First-principles data

When ferroelectric orthorhombic (Pca2_1) Hf0.5Zr0.5O2(001) sandwiched between RuAl(110) electrodes under short-circuit conditions (6 cation planes thick, ordered alloy, CsCl-type RuAl strained to fit the film, abrupt single-domain model, polarization counted from cubic fluorite, at the interface that the polarization points away from) is calculated with r²SCAN+rVV10 (remark: not checked against measurements), the Zr(film)–Al(electrode) contacts per unit interface area is 2.5 per nm², the shortest Zr(film)–Al(electrode) distance is 2.96 angstrom, the ⟨d⟩ of Zr(film)–Al(electrode) contacts is 2.98 angstrom, the Hf(film)–Al(electrode) contacts per unit interface area is 5.0 per nm², the shortest Hf(film)–Al(electrode) distance is 3.08 angstrom and the ⟨d⟩ of Hf(film)–Al(electrode) contacts is 3.23 angstrom.